Calculated properties

Te3Se4 (No. 15)
functional: r2SCAN+rVV10
G-modulus: 11 GPa
elastic modulus (E): 28 GPa

LiGa6Si (Cmce), (021) surface
functional: r2SCAN+rVV10
E_surf: 1.0 J m⁻²

Hf4S7Cl (P3m1)
functional: r2SCAN+rVV10
net magnetization: 0.0 μB per atom

FeSbO4 (P21/c)
functional: r2SCAN+U
remark: without scattering by spins
κ_L along a at 300 K (BTE, r2SCAN+U): 23.06 W/m-K
lattice contribution to the thermal conductivity along b at 300 K (Peierls–Boltzmann equation, r2SCAN with a Hubbard U correction): 17.56 W/m-K
c-axis lattice thermal conductivity at 300 K from the Boltzmann transport equation with r2SCAN+U: 22.12 W/m-K
maximum directional κ_L at 300 K from the r2SCAN+U phonon Boltzmann transport equation: 23.97 W/m-K
directionally averaged isotopically pure lattice thermal conductivity κ_lat at 300 K from the Boltzmann transport equation with r²SCAN+U: 19.92 W/m-K

Hg2CdZnTe4 (P-42m), temperature: 300
functional: Boltzmann equation in r2SCAN+rVV10
r2SCAN BTE lattice thermal conductivity at 300 K, averaged over x, y and z: 0.88 W/m-K
lowest principal lattice thermal conductivity at 300 K from the phonon Boltzmann equation with r2SCAN force constants: 0.65 W/m-K
ratio of maximum to minimum directional lattice thermal conductivity at 300 K from the Boltzmann transport equation with the r2SCAN functional: 1.53
average frequency-normalised phonon broadening at 300 K from r2SCAN including dispersion interactions: 5.5 %
wave-like tunneling fraction of the lattice thermal conductivity at 300 K from the Boltzmann transport equation with r2SCAN: 10.48 %

Ca2CuZn2AsP2 (No. 186)
functional: r2SCAN
V/N: 19 Å3/atom

LaTi7O12 (P1), gap: own, wavelength: 589, thickness: 30
functional: r2SCAN+U with independent particles and r2SCAN+U's gap, where absorption reaches 1 per μm
remark: by direct transitions alone, 0.12 eV above the indirect gap
photon energy at which the absorption coefficient reaches 1 μm⁻¹: 0.86 eV

RbSi3As3 (No. 31)
functional: an optimally tuned hybrid (PBE-based)
tuned SR EXX fraction: 28.8 %
quadratic spread of the Wannier function used to tune the functional: 3.50 Å²

MgAl2SiN4 (P21)
functional: DD-r2SCANH
DD-r2SCANH minimum direct gap minus fundamental gap: 0.07 eV

BeIn2SnAs2P2 (Fmm2), (112) surface
functional: r2SCAN
E_surf: 0.8 J m⁻²

quaternary Heusler TiFeCoAl, temperature: 300, bands: hse06, carriers: electrons, doping: 19
functional: AMSET without the carriers' screening of phonons (r2SCAN's bands fitted to HSE06's, with spin-orbit coupling)
electron mobility at 300 K (AMSET): 122 cm²/Vs
AMSET-calculated n-type mobility at 300 K along the axis with the second-highest mobility: 122 cm²/Vs
ratio of POP to total scattering rate for electrons in the pristine crystal at T = 300 K: 72 %
polar optical phonon scattering rate of electrons in the pure crystal at 300 K: 8.8 per ps
electron mobility at n = 10¹⁹ cm⁻³ and 300 K (AMSET): 83 cm²/Vs
AMSET n-type conductivity at 300 K for n = 10¹⁹ cm⁻³: 132 S/cm

Al2Si7As2 (No. 160)
functional: r2SCAN
computed E_gap: 0.0 eV